DFT results

* Mo(110)-(2×1) with 0.5 ML of O in threefold hollow sites, surface Mo atom (bonded to H, O and 10 Mo; 1.2 Å below the adsorbate-free surface's top heavy atom; one of 2 alike) beside reacted SiHMe3 (split into C3H9Si (on O) and H (on Mo)), adsorption density 0.89 nm⁻²: RPBE ΔSCF on r2SCAN+rVV10 geometries (remark: its lab check passed, but had no case like this; other products may be lower) Mo 3d5/2 core-level binding energy (CLBE, Fermi-level reference, aligned to one measured peak) 227.82 eV, ΔBE(Mo 3d5/2) vs. the substrate peak -0.08 eV